{"formula": "monoclinic FeH2O5S", "sg": "C2/c", "case": "neutral vacancy on the O sublattice (3-fold site), 36-atom supercell", "xc": "LDA", "mean outward relaxation of the nearest neighbours around the defect [angstrom]": -0.044, "maximum change in position of a host atom [angstrom]": 0.557}